Simulation summary

Task: estimate the hybrid DFT (HSE06) result for tetragonal Ag5GaBr8 (space group I-4m2).
Answer: calculated band gap E_g 2.82 eV

Q: What does DFT (r2SCAN) give for tetragonal Ti2NbPd (space group P4/mmm) (remark: metallic, and in good metals electrons carry most of the heat)?
A: The K/μ is 2.88, the longitudinal sound velocity is 5.47 km s⁻¹, the transverse acoustic velocity is 2.67 km s⁻¹, the mean sound velocity v_m is 3.00 km s⁻¹, the θ_D is 351 K and the lower limit of lattice thermal conductivity is 0.93 W/mK.

Q: What does r2SCAN+rVV10 give for Y6Pt2Te3S (space group C2/m)?
A: The wavelength of the reflectance dip is 720 nm and the reflectance at the local minimum of the reflection spectrum is 18 %.

Task: estimate the DFT (r2SCAN) result for rhombohedral La2NiIr3 (space group R-3m).
Answer: calculated band gap including spin-orbit coupling 0.00 eV